Relaxed structures from a DFT study of these cases:
- cleavage on the (110) plane of ZrC (Fm-3m)
- the (110) surface of ZrC (Fm-3m)

They can include metastable forms, forms that only their symmetry keeps from distorting, and reference structures, such as a clean host or a free molecule. Many lattices were held, and may come from another functional. Learned potentials proposed many of the starting structures, and made any amorphous part.

A slab (10 C and 10 Zr atoms, net moment 1.1 μB), relaxed in r2SCAN with the first 6 atoms held:
20
Lattice="3.3319 0 0 0 4.7121 0 0 0 29.2" pbc="T T F"
C 1.666 0 12.914
Zr 1.666 2.356 12.914
Zr 0 0 14.58
C 0 2.356 14.58
C 1.666 0 16.246
Zr 1.666 2.356 16.246
Zr 1.668 2.358 6.36
C 0.001 2.357 7.785
Zr 0.002 0.001 8.038
C 1.666 0.001 9.544
Zr 1.669 2.357 9.637
C 3.331 2.357 11.225
Zr 0.003 0.001 11.292
Zr 3.317 4.71 17.892
C 0.007 2.356 17.963
Zr 1.641 2.345 19.466
C 1.659 4.71 19.642
Zr 0.05 0.003 21.228
C 0.982 2.062 21.782
C 1.606 3.162 21.99
